Calculated properties

| Crystal | Symmetry | System | Functional | Result |
|---|---|---|---|---|
| Ti3SnH | Pm-3m, cubic | recoil-free γ-ray resonance absorption by tin-119 | r2SCAN | isomer shift against CaSnO3 or SnO2 (Sn) 1.43 mm/s; quadrupole splitting (Sn) -0.06 mm/s; field gradient Vzz (Sn) 0.78 ×10²¹ V/m²; field gradient's asymmetry (Sn) 0.00 |
| AgGa7Al3 | P3m1, trigonal | - | r2SCAN | unscreened plasma energy of free electrons 5.98 eV; least unscreened plasma energy over polarisations 5.18 eV; lowest plasmon 13.80 eV; plasmonic quality −ε1/ε2 at 633 nm 1.2; sunlight absorbed by an opaque piece 16 %; daylight through a 10 nm film 9 % |
| Ni6Cu5Al | Immm, orthorhombic | - | r2SCAN | largest spin moment within a sphere 0.13 μB |
| Co3Sn2 | R-3m, rhombohedral | - | r2SCAN | net magnetic moment 0.92 μB per atom |
| Ca4Pd2Au3 | P-3m1, trigonal | - | r2SCAN | states at the Fermi level per eV per atom of its element (Ca 3d) 0.32; states at the Fermi level per eV per atom of its element (Pd 4d) 0.081; states at the Fermi level per eV per atom of its element (Au 5d) 0.042 |
| Hf3Ti4TaN8 | R-3m, rhombohedral | - | r2SCAN | states at the Fermi level per eV per atom of its element (Hf 5d) 0.31; states at the Fermi level per eV per atom of its element (Ti 3d) 0.93; states at the Fermi level per eV per atom of its element (Ta 5d) 0.60; states at the Fermi level per eV per atom of its element (N 2p) 0.11 |
| PS | P21/c, monoclinic | - | r²SCAN+rVV10 | distance to the next valence band 0.11 eV |
| Hf2Pt2InBi | I-42d | - | r2SCAN | elastic constant (C11) 209 GPa; elastic constant (C12) 105 GPa; elastic constant (C13) 103 GPa; elastic constant (C33) 206 GPa; elastic constant (C44) 67.2 GPa; elastic constant (C66) 66.9 GPa |